First-principles data

a shorted metal-ferroelectric-metal structure of Pca2_1 Hf0.5Zr0.5O2(001) with O-terminated IrO2(100) as top and bottom electrodes (8 cation planes thick, ordered alloy, rutile IrO2 strained to fit the film, abrupt single-domain model, polarization counted from cubic fluorite, with 1 O added for each outermost cation at its top interface, polarized toward the top interface, at the interface that the polarization points toward) was studied in r2SCAN+rVV10 (remark: not checked against measurements; the film reconstructed here), where its areal density of contacts from the film's O to the electrode's Ir equals 7.6 per nm², its shortest length of contacts from the film's O to the electrode's Ir equals 1.81 Å, its mean length of contacts from the film's O to the electrode's Ir equals 1.87 Å, its areal density of contacts from the film's Hf to the electrode's O equals 2.5 per nm², its shortest length of contacts from the film's Hf to the electrode's O equals 2.21 Å and its mean length of contacts from the film's Hf to the electrode's O equals 2.28 Å.